First-principles data

1. B-V2O5, +3% [001]/[010] shear strain: DFT-PBEsol softest optical mode frequency at q = 0 (negative if unstable) 115.0 1/cm, ⟨ε∞⟩ 9.101, long-wavelength index of refraction (isotropic average) 3.017 [measured: unstrained V2O5 (Pmmn): electronic permittivity = 4, refractive index = 2.42]
2. NaAgTe (space group P4/nmm, no. 129): DFT-HSE06 softest optical mode frequency at q = 0 (negative if unstable) 39.32 1/cm